r²SCAN run on Ag₉Cu₃Sn₄ (space group Pm), neutral silver monovacancy (site 2 of 9), 32 atoms per supercell (remark: doubtful: the k-mesh, or the interpolation on it, may be too coarse) finished: density of states within about 0.4 eV of the Fermi level = 0.291 states/eV per atom
PBEsol run on calcium pyroniobate (110) surface (space group C2/m), film thickness 16.4 Å finished: electron affinity = 2.97 eV
PBE0@PBE run on rock-salt silver monochloride (001) surface, film thickness 10.9 Å finished: theoretical smallest direct gap = 4.563 eV [experimental value: bulk AgCl (Fm-3m): smallest direct gap = 5.15 eV]
r2SCAN+D3(BJ)-ATM run on Mg2SnZnO4 (space group Pmm2), Au substituting for Zn, 1 in 4 finished: substitution energy = 1.64 eV
rev-vdW-DF2 run on TaMoSi (101̄0) surface (space group P6̄2m), film thickness 6.0 Å finished: work function = 4.85 eV
AM05 run on ZrAuCu₄ (space group F4̄3m), neutral copper-on-zirconium antisite defect, 24 atoms per supercell finished: density of states within about 0.4 eV of the Fermi level = 0.457 states/eV per atom
HSE06 run on In₅Ga₂Sn₄ (space group C2/m), neutral gallium monovacancy, 33 atoms per supercell finished: density of states within about 0.4 eV of the Fermi level = 0.418 states/eV per atom
r²SCAN run on fluorite-type PtSn2 (space group Fm-3m), (110) surface, 4.6 Å film (remark: doubtful) finished: work function = 4.48 eV
HSE06 run on Mg2SiO4 (space group Fd-3m) finished: theoretical band gap = 7.01 eV [experimental value: Mg2SiO4 (forsterite, Pnma): optical gap = 7.5 eV (single crystal, onset of absorption, possibly excitonic, band gap may be higher, optical transmission)]
HSE06 run on monoclinic HfO2 (space group P21/c), (110) surface, 10.8 Å film finished: surface energy = 1.48 J/m²
PBEsol run on Tb₂CoGa₈ (space group P4/mmm), substitutional germanium on the gallium site (site 2 of 3), dopant: Ge, 6.25% (remark: not the ground state) finished: density of states within about 0.4 eV of the Fermi level = 1.226 states/eV per atom, spin polarisation near the Fermi level = -72.83 %, net spin moment of the cell = 22.78 μB, largest spin moment on one atom = 5.888 μB
HSE06 run on Au₂AgAl (110) surface (space group P4/mmm), film thickness 4.4 Å finished: work function = 4.40 eV